aminated m-HfO2(001) surface with bridging NH2 and bridging OH coverages of 3.8 and 3.8 nm⁻², respectively, C atom (in CO2; bonded to 2 O, and to N of the surface) of reacted CO2 (turned into CH2NO2 (with NH2 from the slab, on Hf)), coverage 0.95 per nm² by HSE06 ΔSCF on r2SCAN+rVV10 geometries (remark: not checked against measurements; the surface is metastable, as it has a lower form; other products may be lower; less sure, as electrons probably drifted into a level that the hole pulls down) -> ΔE_B(C 1s) relative to C bound to 2 O in CO2(g) -3.37 eV